Computed values

Within rSCAN, Ni4RhCoSi6 (I4/mmm) (remark: doubtful: it includes the strain energy of another functional's geometry) is found to have an enthalpy of formation of -0.24 eV/atom. Within PET-MAD-S 1.6 (machine-learned potential), VP4 (vanadium tetraphosphide) (C2/c) is found to have an enthalpy of formation of -0.41 eV/atom. A free-standing 2D crystal of Mn2MgCl6 (C2/m) (1L nanosheet) was studied in r2SCAN+rVV10 (remark: not the ground state), where its enthalpy of formation equals -1.82 eV/atom. Pt10SeS7 (P1) was studied in hybrid DFT (HSE06) (remark: doubtful: it includes the strain energy of another functional's geometry), where its enthalpy of formation equals -0.44 eV/atom. Within PET-OMat-S (machine-learned potential), In2AgNi2 (P3m1) is found to have an enthalpy of formation of -0.06 eV/atom. Within r2SCAN+SOC, SnZn2AuSr (I4mm) (remark: doubtful: it includes the strain energy of another functional's geometry) is found to have an enthalpy of formation of -0.50 eV/atom. Within hybrid DFT (HSE06), CuAuCaGe2 (I-4m2) (remark: doubtful: it includes the strain energy of another functional's geometry) is found to have an enthalpy of formation of -0.41 eV/atom. Mg2Ga (P63/mmc) was studied in optB86b-vdW, where its enthalpy of formation equals -0.07 eV/atom. Experiment gives Mg2Ga (P-62c) a formation enthalpy of -27.2 kJ/mol (derived from measured fusion and liquid mixing enthalpies, fusion and mixing calorimetry).